Calculated properties

initially clean Ta(110) after adsorption of 9.8 Cl atoms per nm², 0.92 nm² cell | r2SCAN+rVV10 (remark: from a provisional projection) | average ICOHP of the Cl-Ta bonds for added Cl coordinated to 3 Ta -2.42 eV | avg. Cl-Ta bond order from ICOBI, added Cl on 3 Ta 0.32